Calculated properties

DFT-r2SCAN predicts that monoclinic PdP3O9 (Cc) has a Curie temperature (Tc) of 5.0 K, a molecular-field ordering temperature of 7.8 K, a paramagnetic Curie temperature θp of 7.8 K, a spin-wave bandwidth of 8.2 meV, a spin-wave stiffness of 16 meV Å² and an exchange stiffness of 0.04 pJ/m.
DFT-HSE06 gives LiPaPd2As2 (P-3m1) a calculated Eg^dir of 0.98 eV, a calculated energy gap including spin-orbit interaction of 0.59 eV and a calculated SOC-corrected minimum direct gap of 0.84 eV.
DFT-r2SCAN gives monoclinic Ca8ZnGa2 (C2/m) an unsigned quadrupole coupling constant (QCC) of Ga of 17.8 MHz and a highest Ga NQR frequency of 9.68 MHz.
DFT-r2SCAN predicts that monoclinic Rb3LiOsO4 (C2/c) has an average Bader charge of Rb of 0.83 e, an average Bader charge of Li of 0.88 e, an average Bader charge of Os of 1.55 e and an average Bader charge of O of -1.23 e.
DFT-r2SCAN predicts that Ca2Au3Al4Si2 (Cmmm) has a density of states at the Fermi level with spin-orbit coupling of 0.32 per eV per atom.
DFT-r2SCAN gives MnCoRuSb (F-43m) an absorption cross section per unit volume of a small sphere in water from 400 to 700 nm of 9.0 μm²/μm³ and an absorption cross section per unit volume of a small sphere in water from 700 to 1350 nm of 6.1 μm²/μm³.
DFT-r2SCAN predicts that LaNiGa11 (C2/m) has a R at λ = 450 nm of 74 %, a R at λ = 550 nm of 74 %, a R at λ = 633 nm of 76 % and a R at λ = 650 nm of 76 %.
DFT-r2SCAN predicts that cubic Sc6Ni13Ga4 (Im-3m) has an average volume per atom of 13.8 Å³/atom.
r2SCAN+rVV10 predicts that monoclinic MgSb2F8 (C2/m) has an EFG Vzz (Mg) of -2.48 ×10²¹ V/m², an asymmetry parameter of the electric field gradient at Mg of 0.69, an unsigned quadrupole coupling constant (QCC) of Mg of 11.9 MHz, a highest Mg NQR frequency of 3.32 MHz, an EFG Vzz (Sb) of 25.3 ×10²¹ V/m² and an asymmetry parameter of the electric field gradient at Sb of 0.78.
DFT-r2SCAN gives ZrTaCr4 (F-43m) a Bader volume averaged over Zr sites of 13.2 Å³, a Bader volume averaged over Ta sites of 16.8 Å³ and a Bader volume averaged over Cr sites of 13.9 Å³.
r2SCAN+rVV10 predicts that orthorhombic Cs2SrBr3Cl (Immm) has a Bader volume averaged over Cs sites of 42.1 Å³, a Bader volume averaged over Sr sites of 18.0 Å³, a Bader volume averaged over Br sites of 46.7 Å³ and a Bader volume averaged over Cl sites of 36.1 Å³.
DFT-r2SCAN predicts that orthorhombic Sc2SbS (Pnma) has a number of 3p electrons per sulfur atom in filled states of 4.8 and an occupied S 3p band center relative to the Fermi level of -4.96 eV.